Simulation summary

Crystal, System, Functional, Remark, Electric quadrupole interaction constant C_Q(⁶⁷Zn) [MHz]
amorphous phase of InGaZnO₄ (270 K/ps quench), "Zn atom (bonded to 4 O at 1.90 to 2.11 Å) (the lower in coupling of 2 such), melt-quench model no. 2, without defects", HSE06 on r2SCAN geometries, such values missed their lab check; a learned potential made the glass, -26.3
amorphous In-Ga-Zn oxide (In:Ga:Zn = 1:3:6), "Zn atom (bonded to 4 O at 1.88 to 2.03 Å), defect-free, quenched sample 3", r2SCAN with semicore states, such values missed their lab check; a learned potential made the glass, 24.9
amorphous In-Zn oxide (In:Zn = 1:3), "Zn atom (bonded to 4 O at 1.92 to 2.15 Å), defect-free, quenched sample 3", HSE06 on r2SCAN geometries, such values missed their lab check; a learned potential made the glass, -26.2